First-principles data

Cu2AsO5 (Cmcm)
functional: r²SCAN
nearest neighbours (As–O): 1.74 Å
nearest neighbours (Cu–O): 1.94 Å

cubic Fr2LiPuI6 (Fm-3m)
functional: r2SCAN+U
nearest neighbours (Li–I): 3.00 Å
nearest neighbours (Pu–I): 3.09 Å
nearest neighbours (Fr–I): 4.31 Å